DFT results

LAK predicts that Au3Lu2Y (P4/mmm, No. 123) has a density of states within about 0.2 eV of the Fermi level of 0.490 states/eV per atom.
GGA-PBEsol gives Zr3TiC2Sn2 (P3m1) (+3.6% uniaxial strain along [11-20], other dimensions held) a density of states within about 0.2 eV of the Fermi level of 0.447 states/eV per atom, an energy relative to the unstrained cell of 14.80 meV/atom and a uniaxial stress, positive in tension of 7.644 GPa.
MS-B86bl gives Nb3S (Pm-3n) a density of states within about 0.2 eV of the Fermi level of 0.514 states/eV per atom.
optB88-vdW predicts that HfS4Sn (P2/m, No. 10) (on the lattice of SnPtS4) has a density of states within about 0.2 eV of the Fermi level of 0.128 states/eV per atom.
r²SCAN gives CuRu4 (I4/m, No. 87) (+5.4% shear strain between [100] and [001]) a density of states within about 0.2 eV of the Fermi level of 1.165 states/eV per atom, an energy relative to the unstrained cell of 20.27 meV/atom and a shear stress of 8.935 GPa.
LDA predicts that AlNiSn (I4mm, No. 107) has a density of states within about 0.2 eV of the Fermi level of 0.524 states/eV per atom and a mean Fermi velocity of 7.452 10⁵ m/s.
TM predicts that Cu3Au-type Ni3Pt (+1% biaxial strain in the (111) plane) has a density of states within about 0.2 eV of the Fermi level of 1.383 states/eV per atom, a mean Fermi velocity of 2.710 10⁵ m/s, a spin polarisation near the Fermi level of -69.70 %, a largest spin moment on one atom of 0.770 μB, an energy relative to the unstrained cell of 3.000 meV/atom and a mean in-plane stress, positive in tension of 4.447 GPa.
GGA-PBEsol predicts that Al2Ru3Si (Cmmm, No. 65) (+4.5% biaxial strain in the (100) plane) has a density of states within about 0.2 eV of the Fermi level of 0.636 states/eV per atom, an energy relative to the unstrained cell of 62.56 meV/atom and a mean in-plane stress, positive in tension of 16.11 GPa.